Computed values

## Mn3Al2B2 (Cmmm)
r²SCAN results
principal plasma energy ratio ħω_p,mid/ħω_p,max: 0.86
solar absorptance α_s (flat surface): 46 %
daylight transmittance at a film thickness of 10 nm: 30 %
plasmonic figure of merit −ε′/ε″ at 532 nm: 0.00
R at 532 nm: 45 %
polarization contrast in reflectance at 532 nm: 10 points

## ZnInGeAs3 (105) surface (I-42d)
r²SCAN results
surface formation energy: 0.69 J m⁻²